DFT results

Q: What does HSE06 ΔSCF on r2SCAN+rVV10 geometries give for a C atom (bonded to H, 2 C and Sc; C-C 1.41 Å, C-Sc 2.49 Å; one of 10 alike) of intact adsorbed ScCp3 on α-cristobalite SiO₂(101) surface with 4.9 single silanol groups per nm² (coverage 0.61 × 10¹⁴ cm⁻²) (remark: not checked against measurements; partly dissociated, with a bond stretched by over 18%)?
A: The core-level C 1s binding-energy shift (relative to C bonded to H, 2 C and Sc in gaseous ScCp3) is -0.35 eV.

Task: estimate the r2SCAN ΔSCF on r2SCAN+rVV10 geometries result for a C atom (bonded to 3 H and C; one of 3 alike) of intact adsorbed GaEt3 on clean Ru(0001) surface (coverage 0.99 × 10¹⁴ cm⁻²) (remark: not checked against measurements; at best metastable, as a reacted form is lower).
Answer: C 1s BE shift referenced to C with 3 H and one C as bonded neighbours in triethylgallium vapour, after addition of the adsorbate-free substrate's work function -0.84 eV, initial-state part of the C 1s shift (relative to C bonded to 3 H and C in gaseous GaEt3, after adding the adsorbate-free surface's work function) 1.33 eV and final-state (screening) part of the C 1s shift (relative to C bonded to 3 H and C in gaseous GaEt3, after adding the adsorbate-free surface's work function) -2.17 eV

Q: What does HSE06 ΔSCF on r2SCAN+rVV10 geometries give for a C atom (in C2F3O2; bonded to 3 F and C) of the adsorbed product of the step OH* + CF3COOH → O2CCF3* + H2O on hydroxylated monoclinic HfO2(-111), with 2.3 terminal OH and 2.3 bridging OH per nm² (coverage 0.76 per nm²) (remark: not checked against measurements; the product may have lower forms)?
A: The C 1s CLS vs. the C site with 3 F and one C as bonded neighbors in gas-phase CF₃COOH is -1.47 eV.